First-principles data

| Crystal | Space group | Case | Method | Remark | Result |
|---|---|---|---|---|---|
| M-phase (P21/c) HfO₂ (101) film with 8 layers of metal ions and vacuum on both sides | - | before adsorption | LDA on r2SCAN+rVV10 geometries | not checked against measurements | surface energy (mean of both faces) 2.0 J/m2; energy relative to the bulk monoclinic (P21/c) phase 640.4 meV per cation; magnitude of the difference between its faces' vacuum levels 0.01 eV |
| elementary step CCCC* → CCC* + C* on Al₃Ti(110) with Al termination | - | - | RPBE//rev-vdW-DF2 | not checked against measurements | reaction energy (each species adsorbed separately) -0.81 eV |
| ZrO₂:C (3.12 cat%) in the monoclinic P21/c phase | - | zero stress, one Zr₃₁CO₆₄ special quasirandom structure (SQS) | HSE06 | not checked against measurements | mean optical permittivity 4.43 |
| oxygen interstitial (O_i) in a-In-Ga-Zn-O with In:Ga:Zn = 1:2:1 | - | EF at the CBM, referenced to ½O₂ | r²SCAN | a learned potential made the glass; not checked against measurements, and a related check on crystals missed | standard deviation over sites of the formation energy (charge 0) 0.19 eV; standard deviation over sites of the formation energy (charge -2) 0.36 eV |
| C₂H₂* dissociation to CHC* + H* on O/Mo(110) with 10.7 O atoms/nm² | - | surface cell area 1.12 nm² | rev-vdW-DF2 | this method missed its lab check on clean surfaces' barriers; the layer has a lower arrangement that the search missed; the layer rearranges into a higher form than its reference, and a lower one may exist; any barrier to entering the layer is left out | energy of the transition state relative to the gas-phase reactant -1.95 eV |
| BN (boron nitride) | F4̄3m, no. 216 | Sb substitutional on B (SbB), q = +2, defect density 1×10²⁰ cm⁻³, without phonon-carrier scattering | r2SCAN + T-matrix and Boltzmann transport | this method missed its lab check on dopants that give free carriers | mean phonon-defect scattering rate from the mass change alone (3 THz) 2.8 ns⁻¹; mean phonon-defect scattering rate from the mass change alone (4 THz) 15 ns⁻¹; mean phonon-defect scattering rate from the mass change alone (6 THz) 660 ns⁻¹; mean phonon-defect scattering rate from the mass change alone (8 THz) 250 ns⁻¹; mean phonon-defect scattering rate from the mass change alone (12 THz) 66 ns⁻¹; mean phonon-defect scattering rate from the mass change alone (16 THz) 57 ns⁻¹ |
| amorphous InGaZnO4 (cooled at 3 K/ps) | - | Ga atom (bonded to 5 O; 3.93 Å from the defect) at an O vacancy holding two H (charge 0; as two H on metals; the missing O was bonded to 1 In, 1 Ga and 2 Zn; nearest metals Ga at 1.9 Å, Zn at 2.2 Å, In at 2.4 Å, Zn at 2.5 Å and Ga at 3.5 Å) | r²SCAN | not checked against measurements; a learned potential made the glass; with the core hole its sign may differ | initial-state Ga 1s binding-energy shift (relative to its element's mean in the defect-free film) -0.60 eV; initial-state Ga 1s binding-energy shift (relative to the same atom without the defect) 0.00 eV |
| cassiterite (tin dioxide) | - | complex of a Zn substitutional on Sn and a N substitutional on O (ZnSn–NO), charge +3, atom: Zn with 4 O at 1.85 to 2.13 Å, part of the defect | r²SCAN | - | Bader charge of Zn (ground state) 1.31 e |
| bare TiN(100) versus amorphous SiO2 with 4.1 OH per nm² | - | initial uptake of MoCl5 after the inhibitor aniline (100 Pa; a full layer wherever it stays), precursor at 10 Pa | transition-state theory on r2SCAN+rVV10 (no better than guessing on published processes) | this method missed its lab check on sticking probabilities; first steps on ideal surfaces, not a film's selectivity; one patch of a glass that a learned potential made; the limits are for a further step that takes 1 s or no time; the slab has a lower form; this approach missed its lab check on selectivity; uptake on SiO2 may be too low; uptake on TiN(100) is rough | lower limit of log10 of the uptake rate on TiN(100) over that on SiO2 (550 °C) -6.1; upper limit of log10 of the uptake rate on TiN(100) over that on SiO2 (550 °C) -3.5 |
| bare GaN(112̄0) | - | reaction N2H4(g) → N2H3* + H* (dissociative adsorption; N2H3 goes to the Ga atom and H to the N atom) at two bonded surface atoms (bare Ga and bare N), 1.14 nm² supercell | r2SCAN+rVV10 | charges from the smooth valence density | Bader charge of the reacting Ga atom at the transition state 1.61 e; Bader charge of the reacting H atom at the transition state 0.47 e |
| Sn-substituted GaN (P63mc, Ga-site dopant fraction 6.25%, dopant concentration 2.7×10²¹ cm⁻³) | - | periodic dopants in charge state q = 0, undoped lattice parameters from r2SCAN, w/o SOC | LAK on r2SCAN geometries | the same calculation in HSE06 missed its lab check | calculated change in the band gap (undoped host with as many electrons in jellium) -0.051 eV; rise of the absorption edge (undoped host with as many electrons in jellium) 2.135 eV; optical effective mass (undoped host with as many electrons in jellium) 0.625 m_e; unscreened plasma energy (undoped host with as many electrons in jellium) 2.46 eV |
| organosilicate glass (SiCOH) with two methyl groups to three Si (modelled as Si27C18O45H54) | - | reaction Si-O + HBr → Si-Br + H-O of one molecule with one Si-O bond, at one 1.61 Å bond picked as typical, with the attacked Si bonded to 4 O, and the leaving O to 2 Si at an angle of 145° to the bond | rev-vdW-DF2 on r2SCAN+rVV10 geometries | not checked against measurements; the glass is a bond-switching model | energy of the molecule beside the bond before it reacts (relative to the free gas and the empty glass) -0.39 eV |
| N diffusion in bulk fcc Rh | - | - | r²SCAN | this method missed its lab check | migration barrier of the interstitial N 1.24 eV |
| subsurface interstitial C under the Si-terminated TaSi2(10-12) surface | - | 1.0 C atoms/nm², most stable site up to 2.15 Å deep | RPBE on rescaled rev-vdW-DF2 geometries | the same calculation in rev-vdW-DF2 missed its lab check on pure metals | absorption energy (C taken from gaseous CH4 minus 2 H2, negative if exothermic) 2.70 eV; energy relative to C on the surface 0.48 eV |
| NiSi2 | Fm-3m | free-standing 1.66 nm diameter [100] nanowire, 90 atoms per repeat, as Ni30Si60 | r²SCAN | - | density of states at the Fermi level 0.308 states/(eV atom) |
| HfN (hafnium nitride) | Fm3̄m, no. 225 | Mo diffusing by the vacancy mechanism, replacing hafnium, with a hafnium-site vacancy as its partner | PBEsol on r2SCAN geometries | the same calculation in r2SCAN missed its lab check | activation energy of diffusion at a fixed vacancy concentration 4.40 eV |